r2SCAN gives an O atom (bonded to 2 In and 2 Zn; 2.64 Å from the defect) at an O vacancy holding two H (charge 0; as two H on metals; the missing O was bonded to 1 In and 3 Zn; nearest metals Zn at 1.9 Å, In at 2.0 Å, Zn at 2.1 Å, Zn at 2.9 Å and Zn at 3.1 Å) in low-density a-InGaZnO4 model with ρ = 4.75 g·cm⁻³ (remark: not checked against measurements; a learned potential made the glass; with the core hole its sign may differ) an initial-state ΔBE(O 1s) vs. the O mean in the defect-free film of 0.15 eV and an initial-state contribution to the O 1s binding energy shift, referenced to the same atom with no defect present of 0.18 eV.